Calculated properties

| compound | case | theory | remark | result |
|---|---|---|---|---|
| Si(110):H (1 H per top Si) | etch step (*Si)(*SiH)2SiH + HCl(g) → (*SiH)2SiHCl + *SiH (HCl breaking the Si-Si back bond), A_cell = 1.25 nm² | HSE06-D3(BJ)//r2SCAN+rVV10 | its k-points omit Γ, so the gap may be too wide | theoretical pre-reaction bandgap of the thin slab with surface states 2.51 eV; HOMO level of the slab before the etch step (E_vac = 0) -5.54 eV; lowest unoccupied level of the slab relative to the vacuum level before reaction -3.03 eV; theoretical electronic band gap of the thin slab in the transition structure, with surface states included 2.30 eV; theoretical electronic band gap of the product-adsorbed thin slab, with surface states included 2.54 eV |
| α-cristobalite SiO2(101) with 4.9 NH2 per nm² | etch step (*O)3Si(NH2) + HF(g) + NH3(g) → (*O)2SiF(NH2) + *OH + NH3(g) (HF breaking the Si-O back bond, with NH3 as the proton's relay), A_cell = 1.63 nm² | r2SCAN+rVV10 | the surface is metastable, as it has a lower form | theoretical pre-reaction bandgap of the thin slab with surface states 5.43 eV; theoretical HOMO–LUMO gap of the thin slab after the step (including surface states, any gaseous product removed) 5.24 eV |
| non-crystalline Si3N4 with surface concentrations [NH2] = 4.3 nm⁻² and [NH] = 4.3 nm⁻² | etch step (*N)SiF3 + HF(g) → *NH + SiF4(g) (HF breaking the last Si-N back bond, with a neighbouring group of the surface as the proton's relay; once the site has reacted with 2 HF; the site also has a dative bond to *NH2), initial coordination shell of Si: three F at 1.61, 1.61 and 1.63 Å, two N at 1.73 and 2.15 Å, rupture of the 1.73 Å bond, supercell area 1.16 nm² | HSE06-D3(BJ)//r2SCAN+rVV10 | its edge-sharing tetrahedra may be unusually reactive; one patch of a glass that a learned potential made; one site of one small amorphous model; the surface is metastable, as it has a lower form | theoretical HOMO–LUMO gap of the thin slab after the step (including surface states, any gaseous product removed) 4.46 eV; E_HOMO of the reacted slab (E_vac = 0, any gas product removed) -5.29 eV; bottom of the slab's unoccupied states relative to vacuum at the end of the step, with any evolved gas removed -0.84 eV |